Within optB88-vdW//r²SCAN+rVV10, the reaction [C6H5N]H* + Mn(iPr-amd)2 → [C6H5N]Mn(iPr-amd)* + HiPr-amd (Mn(iPr-amd)2 = bis(N,N'-diisopropylacetamidinato)manganese) at a full inhibitor layer of aniline (bound by aniline → C6H6N* + ½ H2; 4.5 per nm²), less one molecule per cell, on bare (100) face of TiN (surface cell area 1.78 nm²) (remark: not checked against measurements; a higher saddle may lie on the way; an unconfirmed saddle) is found to have a transition-state energy (relative to the separated reactants) of 1.72 eV and an activation barrier (from the adsorbed state) of 2.91 eV.
Within rev-vdW-DF2//r²SCAN+rVV10, the reaction Ru(tmm)(CO)3 → C7H5O3Ru* + H* (by C-H scission, on the surface's metal atoms; Ru(tmm)(CO)3 = tricarbonyl(trimethylenemethane)ruthenium) at a full inhibitor layer of (dimethylamino)trimethylsilane (bound by SiMe3(NMe2) → SiC3H9* + C2H6N*; 1.1 per nm²) on Ru(0001) with O adatoms occupying 25% of the hcp hollow sites in a (2×2) array (surface cell area 1.76 nm²) (remark: not checked against measurements; the inhibitors move aside, over an unknown barrier) is found to have a transition-state energy (relative to the separated reactants) of -0.87 eV, an activation barrier (from the adsorbed state) of 0.66 eV and a shift of the transition-state energy by the inhibitor (inhibited less uninhibited surface, each at its best site) of 0.76 eV.
Within ωB97M-V//r²SCAN+rVV10, the reaction Hf(NMe2)4 → HfC8H24N4(H)* (in which the surface's O-H bond parts, with what it took from the surface in brackets; Hf(NMe2)4 = tetrakis(dimethylamido)hafnium) at a full inhibitor layer of 1-octanethiol (bound by OctSH + OH* → C8H17S* + H2O; 4.2 per nm²), less one molecule per cell, on amorphous HfO2 surface bearing 6.7 OH groups per nm² (surface cell area 1.19 nm²) (remark: not checked against measurements; from a constrained structure, not a true saddle; one patch of a glass that a learned potential made; the top may be a constrained point on the way into the layer) is found to have a transition-state energy (relative to the separated reactants) of -0.53 eV and an activation barrier (from the adsorbed state) of 0.28 eV.
The reaction O-H* + TiI4 → O-TiI3* + HI at a full inhibitor layer of (dimethylamino)trimethylsilane (bound by SiMe3(NMe2) + H* → SiC3H9* + C2H7N; 2.8 per nm²) on amorphous SiO2 surface bearing 4.1 OH groups per nm² (surface cell area 1.45 nm²) was studied in optB88-vdW//r²SCAN+rVV10 (remark: not checked against measurements; one patch of a glass that a learned potential made; the slab has a lower form), where its transition-state energy (relative to the separated reactants) equals 1.83 eV, its activation barrier (from the adsorbed state) equals 2.47 eV, its shift of the transition-state energy by the inhibitor (inhibited less uninhibited surface, each at its best site) equals 2.34 eV, its reaction energy (from the separated reactants to the adsorbed products) equals 1.30 eV and its reaction energy (from the separated reactants to the separated products) equals 1.32 eV.
The reaction MoO2(acac)2 → C10H13MoO6* + H* (by C-H scission; MoO2(acac)2 = bis(acetylacetonato)dioxomolybdenum) at a full inhibitor layer of (dimethylamino)trimethylsilane (bound by SiMe3(NMe2) → SiC5H14N* + ½ H2; 2.0 per nm²) on pristine W(110) (surface cell area 1.48 nm²) was studied in rev-vdW-DF2//r²SCAN+rVV10 (remark: not checked against measurements), where its transition-state energy (relative to the separated reactants) equals 0.38 eV, its activation barrier (from the adsorbed state) equals 2.46 eV, its shift of the transition-state energy by the inhibitor (inhibited less uninhibited surface, each at its best site) equals 5.80 eV and its reaction energy (from the separated reactants to the adsorbed products) equals -0.31 eV.
Within optB88-vdW//r²SCAN+rVV10, the reaction CoCp(CO)2 → Co(C5H5)(CO)* + CO* (CoCp(CO)2 = dicarbonyl(cyclopentadienyl)cobalt) at a full inhibitor layer of acetylacetone (enol) (bound by Hacac → C5H7O2* + ½ H2; 2.7 per nm²), less one molecule per cell, on pristine Cu(111) (surface cell area 1.48 nm²) (remark: not checked against measurements; an unconfirmed saddle; the inhibitors move aside, over an unknown barrier) is found to have a transition-state energy (relative to the separated reactants) of -0.75 eV, an activation barrier (from the adsorbed state) of 0.28 eV and a shift of the transition-state energy by the inhibitor (inhibited less uninhibited surface, each at its best site) of -0.11 eV.
Within r²SCAN+rVV10, the reaction MoO2Cl2 → MoOCl2* + O* at a full inhibitor layer of (dimethylamino)dimethyl(octyl)silane (bound by SiMe2(nOct)(NMe2) → SiC12H28N* + ½ H2; 2.6 per nm²) on pristine Mo(110) (surface cell area 1.54 nm²) (remark: not checked against measurements; the top may be a constrained point on the way into the layer) is found to have a transition-state energy (relative to the separated reactants) of -0.64 eV and a shift of the transition-state energy by the inhibitor (inhibited less uninhibited surface, each at its best site) of 4.52 eV.
Within ωB97M-V//r²SCAN+rVV10, the reaction N-H* + HfCl4 → N-HfCl3* + HCl at a full inhibitor layer of pinacolborane (bound by HBpin + H* → BC6H12O2* + H2; 1.7 per nm²) on a-Si3N4 with 4.3 NH2/nm² and 4.3 NH/nm² (surface cell area 1.16 nm²) (remark: not checked against measurements; an unconfirmed saddle; its edge-sharing tetrahedra may be unusually reactive; one patch of a glass that a learned potential made; the slab has a lower form) is found to have a transition-state energy (relative to the separated reactants) of -0.45 eV, an activation barrier (from the adsorbed state) of 1.49 eV and a shift of the transition-state energy by the inhibitor (inhibited less uninhibited surface, each at its best site) of 0.88 eV.